{"compound": "VS₂", "space_group": "R3̄m, #166", "system": "biaxially strained by +1.6% in the (0001) plane", "method": "HSE06+D3(BJ)", "calculated band gap [eV]": 0.00}
{"compound": "Co₂GaAl", "space_group": "P4/mmm, #123", "method": "revTPSS", "calculated band gap [eV]": 0.00}